Calculated properties

At the LAK ΔSCF on r2SCAN geometries level, an O atom (neighbours Zn at 1.87 Å (which has 4 O), Zn at 1.92 Å (4 O), In at 2.12 Å (5 O); 3.22 Å from the defect) at an O vacancy (charge +2; the missing O was bonded to 1 In, 1 Ga and 2 Zn; nearest metals Zn at 2.4 Å, Zn at 2.4 Å, Ga at 2.6 Å, Zn at 3.3 Å and Ga at 3.4 Å) in amorphous In-Ga-Zn oxide (In:Ga:Zn = 1:1:2) (remark: not checked against measurements; a learned potential made the glass; includes a lasting rearrangement of the glass; without the cell's charged background, about 0.2 eV higher per unit of positive charge) shows an O 1s core-level binding energy shift relative to the O average in the defect-free film of -0.95 eV.
According to PBEsol ΔSCF on HSE06+D3(BJ) geometries, an O atom (bonded to 1 H at 0.97 Å and 1 Hf at 1.93 Å with an angle of 124°; 1.4 Å into the amorphous HfO2 from the interface) in a stack of amorphous HfO2 on monolayer WS2 (remark: atoms' shifts narrowly missed their lab check; one small model of the interface) has an O 1s core-level shift with respect to the mean binding energy in the a-HfO2 interior of 0.03 eV, an initial-state O 1s core-level shift with respect to the average line position inside the a-HfO2 of -0.54 eV and a screening contribution to the O 1s binding energy shift relative to the average in the amorphous HfO2 interior of 0.57 eV.
According to r2SCAN ΔSCF, an O atom (neighbours Zn at 1.97 Å (which has 4 O), Zn at 2.05 Å (4 O), In at 2.09 Å (5 O), Zn at 2.13 Å (4 O); 3.0 Å from the defect) at an O vacancy holding two H (charge 0; as two H on metals; the missing O was bonded to 1 In, 1 Ga and 1 Zn; nearest metals Ga at 1.7 Å, Zn at 1.8 Å, In at 2.7 Å, Zn at 2.8 Å and In at 3.5 Å) in low-density a-InGaZnO4 (ρ = 5.24 g/cm³) (remark: not checked against measurements; a learned potential made the glass) has an O 1s core-level binding energy shift relative to the O average in the defect-free film of -0.17 eV.
According to PBEsol ΔSCF on r2SCAN geometries, Al on Hf's site next to interstitial H in monoclinic HfO2 [P21/c] (charge 0, atom: O with 1 H at 0.98 Å, 1 Al at 2.18 Å and 2 Hf at 2.26 to 2.28 Å, 1.0 Å from the defect) (remark: such values missed their lab check) has an oxygen 1s core-electron binding energy minus its value at the same site in the defect-free lattice of 1.76 eV and an O 1s BE shift referenced to the mean over O sites in the pristine host of 1.52 eV.